{"formula": "a-InGaZnO4 (cooling rate 270 K/ps)", "case": "In atom (bonded to 5 O; 3.52 Å from the defect) at an O vacancy holding one H (charge +1; as H on metal; the missing O was bonded to 2 In and 1 Ga; nearest metals Ga at 1.9 Å, In at 2.1 Å, In at 2.5 Å, Ga at 3.5 Å and In at 3.5 Å)", "xc": "HSE06 on r²SCAN geometries", "remark": "such values missed their lab check, which had only other elements; a learned potential made the glass; the sign means little, as η is near 1", "¹¹⁵In quadrupolar coupling constant C_Q [MHz]": 189}
{"formula": "amorphous-phase In2O3", "case": "In atom (bonded to 5 O at 2.07 to 2.32 Å) (the lower in coupling of 2 such), defect-free, melt-quenched sample 2", "xc": "r²SCAN with semicore states", "remark": "such values missed their lab check, which had only other elements; a learned potential made the glass", "¹¹⁵In quadrupolar coupling constant C_Q [MHz]": -234}